Ir-Al compound IrAl (Pm-3m), S bound to the Al vacancy, S with 6 Ir and 2 Al neighbors; r²SCAN (remark: the real crystal is probably full of vacancies, unlike this ideal one); lowest of the three local vibrational mode energies of S (host atoms fixed) 20 meV; energy quantum of the second-highest of the three localised sulfur vibrations with the host held fixed 34 meV; energy of the highest of the three local vibrational modes of S in a frozen host lattice 45 meV
RuSi (Pm-3m), S trapped at a vacancy of Si, S next to 8 Ru and 5 Si; r²SCAN; lowest of the three local vibrational mode energies of S (host atoms fixed) 26 meV; energy quantum of the second-highest of the three localised sulfur vibrations with the host held fixed 29 meV; energy of the highest of the three local vibrational modes of S in a frozen host lattice 29 meV
Cu (Fm-3m), migration of the S interstitial, highest TS for 3D diffusion, S coordination: 6 Cu, off-lattice host Cu; r²SCAN; lower vibrational energy ħω of S perpendicular to the migration path (host atoms fixed) 28 meV; ħω of S (stiffer of two modes perpendicular to the path, fixed host) 64 meV